compound & symmetry & theory & result \\
\hline
Mn3Ir5 & Cmmm & r2SCAN & density 16.97 g/cm³; energy above competing phases 36 meV/atom; cohesive energy 5.97 eV/atom; states at Fermi level 0.77 per eV per atom \\
RuPt3 & P4/mmm & r2SCAN & density 19.22 g/cm³; energy above competing phases 3 meV/atom; cohesive energy 5.85 eV/atom; states at Fermi level 1.19 per eV per atom \\
Mg2MnF6 & P-31m & r2SCAN+U+rVV10 & density 3.53 g/cm³; energy above competing phases 23 meV/atom \\
NbPd6In & P4/mmm & r2SCAN & density 11.19 g/cm³; energy above competing phases 51 meV/atom; cohesive energy 4.62 eV/atom; states at Fermi level 0.30 per eV per atom \\